Computed values

DFT-r2SCAN run on La₃Pt₂Si₂N₃ (I4/mmm, #139) finished: total DOS at the Fermi energy calculated with SOC = 0.37 per eV per atom, cohesive energy per atom with spin-orbit coupling (SOC) = 5.94 eV/atom
DFT-r2SCAN run on ZrNbGe2Sb2 (P4mm) finished: total DOS at the Fermi energy calculated with SOC = 0.28 per eV per atom
DFT-r2SCAN run on Ni₆GaSn (P6̄m2, #187) finished: total DOS at the Fermi energy calculated with SOC = 0.59 per eV per atom
r²SCAN+rVV10 run on ScZr₄Te₈ (R3̄m, #166) finished: total DOS at the Fermi energy calculated with SOC = 0.47 per eV per atom